Simulation summary

DFT-PBE run on intermetallic Tb2V5Co6Ni6 [R-3m] finished: heat of formation = -0.16 eV/atom
PET-OMAD-S (machine-learned potential) run on Rh6ScC2Te2 [Pm] finished: heat of formation = -0.14 eV/atom
DFT (LDA) run on Ti2Ta2Ru5Ni [P4mm] (remark: doubtful: it includes the strain energy of another functional's geometry) finished: heat of formation = -0.42 eV/atom
PBEsol+D3(BJ)-ATM run on Mg2TlGa [F-43m] finished: heat of formation = 0.03 eV/atom
DFT-PBE run on AlFe2B2 MAB phase finished: heat of formation = -0.39 eV/atom
DFT-PBEsol run on TaV2NbSi4 (tantalum vanadium niobium silicide) [Pmmm] finished: heat of formation = -0.34 eV/atom
DFT (LDA) run on ordered SnS1.5Se0.5 [Cm], Cm site ordering, fraction of unlike pairs = 42% (remark: doubtful: it includes the strain energy of another functional's geometry) finished: heat of formation = -0.47 eV/atom
DFT-PBEsol run on LiInCo2O4 [C2/m] finished: heat of formation = -1.20 eV/atom
DFT-PBEsol run on IrPtSi2 (iridium platinum silicide) [Pmm2] (remark: doubtful: it includes the strain energy of another functional's geometry) finished: heat of formation = -0.61 eV/atom
DFT-PBEsol run on In6GaSb7 (indium gallium antimonide) [R3m] finished: heat of formation = -0.07 eV/atom
PBE+U run on GdRu4Sb12 [Im-3] finished: heat of formation = -0.28 eV/atom
DFT (LDA) run on ordered Sc0.5Ga0.5N [R-3m] finished: heat of formation = -1.35 eV/atom
DFT-PBE run on NaLiGe2 [C2/c] finished: heat of formation = 0.04 eV/atom
PET-OMat-S (machine-learned potential) run on PbMg2AsBr3 [P4/mmm] finished: heat of formation = -0.91 eV/atom
SevenNet-l3i5 (machine-learned potential) run on LaLuSc2O6 (lanthanum lutetium scandium oxide) [I-42m] finished: heat of formation = -3.40 eV/atom
DFT-PBEsol run on Pt2PdNiSi4 (platinum palladium nickel silicide) [Pm] (remark: doubtful: it includes the strain energy of another functional's geometry) finished: heat of formation = -0.67 eV/atom